Task: estimate the r2SCAN result for the (001) surface of BaS3 in P-421m.
Answer: surface energy σ 0.40 J/m^2

Q: What does r2SCAN give for the (114) surface plane of Al5 Hf1 Ni2 in #139 (NSP calculation)?
A: The surface energy σ is 1.74 J/m^2.

Task: estimate the r2SCAN result for the (112) surface plane of B1 Ta4 Zn1 in #124.
Answer: surface energy σ 2.97 J/m^2

Q: What does r2SCAN give for the (001) surface plane of Ga6 Li1 Ni6 in #71 (NSP calculation)?
A: The surface energy σ is 1.57 J/m^2.

Task: estimate the r2SCAN result for the (01-18) surface of Y2CoNi5 in R3m.
Answer: surface energy σ 1.83 J/m^2

Task: estimate the LDA result for the (0001) surface plane of Zr3C2H in #164.
Answer: surface energy σ 1.28 J/m^2

Q: What does r2SCAN give for the (201) surface of YZr5N4 in C2/m?
A: The surface energy σ is 2.03 J/m^2.

Q: What does r2SCAN+rVV10 give for the (11-5) surface plane of F5 Rb1 Sb1 in #1 (remark: perhaps lowered by a distortion)?
A: The surface energy σ is 0.25 J/m^2.

Task: estimate the r2SCAN+rVV10 result for the (321) surface plane of Th3P4-type La3Te4.
Answer: surface energy σ 0.70 J/m^2

Task: estimate the r2SCAN+rVV10 result for the (111) surface plane of Cd3 Fe1 Hg8 Te12 in #1 (remark: may be polar).
Answer: surface energy σ 0.37 J/m^2

Q: What does r2SCAN give for the (221) surface plane of B2 ScRh in #221?
A: The surface energy σ is 2.01 J/m^2.

Task: estimate the r2SCAN result for the (110) surface of InS in I4/mmm.
Answer: surface energy σ 0.29 J/m^2

Q: What does r2SCAN give for the (111) surface plane of Bi1 In7 O28 Si8 in #5?
A: The surface energy σ is 1.03 J/m^2.

Task: estimate the r2SCAN result for the (01-11) surface plane of Mg1 N27 Sc18 Y8 in #164.
Answer: surface energy σ 1.74 J/m^2

Task: estimate the r2SCAN result for the (111) surface of FePt2Cu in P4/mmm.
Answer: surface energy σ 1.81 J/m^2

Task: estimate the r2SCAN result for the (111) surface plane of Si24 Ta11 Zr1 in #5.
Answer: surface energy σ 2.03 J/m^2

Task: estimate the r2SCAN result for the (101) surface plane of O4 P1 Tl1 Zn1 in #4.
Answer: surface energy σ 0.37 J/m^2

Q: What does r2SCAN+rVV10 give for the (001) surface plane of Ba4 O1 P2 in #64?
A: The surface energy σ is 0.62 J/m^2.

Task: estimate the r2SCAN result for the (100) surface plane of Au2 Ba1 Zn3 in #12.
Answer: surface energy σ 0.68 J/m^2

Q: What does r2SCAN give for the (30-32) surface plane of Ca3 In3 Ni2 in #189 (NSP calculation) (remark: perhaps lowered by a distortion)?
A: The surface energy σ is 0.76 J/m^2.

Task: estimate the r2SCAN result for the (110) surface plane of Bi2 O6 S1 in #14.
Answer: surface energy σ 0.36 J/m^2

Task: estimate the r2SCAN result for the (112) surface plane of tetragonal BaCN2.
Answer: surface energy σ 0.50 J/m^2

Q: What does r2SCAN give for the (021) surface plane of Ge4 Hf5 in #62?
A: The surface energy σ is 1.85 J/m^2.

Task: estimate the r2SCAN result for the (001) surface plane of Al1 Ge3 Sr2 in #62.
Answer: surface energy σ 0.76 J/m^2